DFT results

hexagonal SrMg₃Rh₂ in P6/mmm was studied in r2SCAN, where its enthalpy of formation equals -0.32 eV/atom.
Within r2SCAN, triclinic NiHf₁₁O₂₄ in P1̄ is found to have an enthalpy of formation of -3.51 eV/atom.
Within PBEsol, trigonal La₄IrCu₂Si₃HCl in P3m1 is found to have a shear modulus G of 36 GPa and a modulus of elasticity of 94 GPa.
monoclinic Bi₉AuNb₄W₄O₃₆ in Pm was studied in r2SCAN, where its bulk modulus K equals 68 GPa.